* trigonal Sc2InGaO6 (P-3m1, no. 164): r2SCAN me* 0.31 m₀
* 6H-carborundum (P6_3mc, no. 186), biaxial ε∥ = +2%, (10-10) plane: PBE me* 0.51 m₀; vs experiment: unstrained SiC (6H, P63mc): electron mass = 0.69 m_e
* tetragonal Ge2HfSnO6 (I4mm, no. 107), pressure: 6 GPa: PBE me* 0.47 m₀
* monoclinic HfPtS4 (P2/m, no. 10): TASK me* 0.47 m₀
* Cd2ZnSeTe2 (Imm2): r2SCAN me* 0.10 m₀
* Ge5SiN8 (R-3m): PBE me* 0.32 m₀
* orthorhombic Sn5Ge3O8 (Imm2, no. 44): r2SCAN me* 0.26 m₀
* PbSe, sheet: optB88-vdW me* 0.13 m₀
* BaPbSn2O6 (Pm), on the lattice of BaPbTi2O6: PBE me* 0.27 m₀
* cubic Cs2KInI6 (Fm-3m, no. 225), biaxial ε∥ = +1.2%, (001) plane: PBEsol me* 0.32 m₀
* tetragonal K4OI2 (I4/mmm, no. 139), biaxial ε∥ = -1%, (100) plane: PBE (remark: doubtful: the differences between the cells may be largely numerical noise or rounding) me* 0.34 m₀
* tetragonal BiSi2NbO8 (I-4m2, no. 119): r2SCAN me* 1.59 m₀